| Formula | Space group | Method | Calculated E_gap [eV] |
|---|---|---|---|
| rhombohedral CdI | R3m | DD-RSH-CAM with spin-orbit coupling | 3.12 |